DFT results

Formula & Symmetry & System & Functional & Remark & Result \\
\hline
In2PAs & P-4m2 & +1% biaxial strain in the (001) plane, other dimensions held & GFN1-xTB (tight binding) & - & E$_{strained}$ − E$_{unstrained}$ 2.125 meV per atom; mean in-plane normal stress in the tension-positive convention 1.219 GPa \\
Cs$_2$ZnSeSO$_6$ & R-3m, rhombohedral & +0.5% (0001) biaxial strain & GGA-PBEsol & - & E$_{strained}$ − E$_{unstrained}$ 0.284 meV per atom; mean in-plane normal stress in the tension-positive convention 0.677 GPa \\
Hf$_4$Ni$_7$Ge$_6$ & Im-3m, cubic & +3% (001) biaxial strain & SevenNet-0 (machine-learned potential) & - & E$_{strained}$ − E$_{unstrained}$ 16.13 meV per atom; mean in-plane normal stress in the tension-positive convention 5.707 GPa \\
MgCdZn2O4 & P3m1 & -2.25% biaxial strain in the (0001) plane, other dimensions held & MACE-MPA-0 (machine-learned potential) & - & E$_{strained}$ − E$_{unstrained}$ 10.55 meV per atom; mean in-plane normal stress in the tension-positive convention -5.934 GPa \\
Ti$_2$Si$_3$C$_5$ & R3m, rhombohedral & +1.2% (0001) biaxial strain & r²SCAN & - & E$_{strained}$ − E$_{unstrained}$ 4.340 meV per atom; mean in-plane normal stress in the tension-positive convention 5.091 GPa \\
Ba$_3$BPO$_3$ & P6$_3$/mmc, hexagonal & +1% (0001) biaxial strain & PET-MAD-S 1.6+D3(BJ) (machine-learned potential) & - & E$_{strained}$ − E$_{unstrained}$ 1.559 meV per atom; mean in-plane normal stress in the tension-positive convention 1.129 GPa \\
magnesium germanium nitride (MgGeN$_2$) & R3m, rhombohedral & -2% (0001) biaxial strain & GGA-PBE & - & E$_{strained}$ − E$_{unstrained}$ 10.16 meV per atom; mean in-plane normal stress in the tension-positive convention -6.770 GPa \\
InGaPAs & P3m1, trigonal & under uniaxial strain of -3% in the [0001] direction & LDA & - & E$_{strained}$ − E$_{unstrained}$ 9.342 meV per atom; longitudinal stress in uniaxial tension (+) or compression (−) -4.220 GPa \\
bct elemental tin & I4/mmm, tetragonal & +2.4% (110) biaxial strain & GFN1-xTB (tight binding) & doubtful: it relaxed to a cell whose proportions differ from the given one's by over 8% & E$_{strained}$ − E$_{unstrained}$ 9.027 meV per atom; mean in-plane normal stress in the tension-positive convention 2.440 GPa \\
tungstic oxide (WO$_3$) & P4/nmm, tetragonal & -0.5% (100) biaxial strain & PW91 & doubtful: it includes the strain energy of another functional's geometry & E$_{strained}$ − E$_{unstrained}$ 5.204 meV per atom \\
monoclinic rubidium tantalate & C2/m, monoclinic & under uniaxial strain of +3.6% in the [010] direction & PET-OMAD-S (machine-learned potential) & - & E$_{strained}$ − E$_{unstrained}$ 7.950 meV per atom; longitudinal stress in uniaxial tension (+) or compression (−) 4.379 GPa \\
rubidium cadmium trifluoride (RbCdF$_3$) & Pm-3m, cubic & -1.5% (110) biaxial strain & GGA-PBE & - & E$_{strained}$ − E$_{unstrained}$ 2.654 meV per atom; mean in-plane normal stress in the tension-positive convention -1.359 GPa \\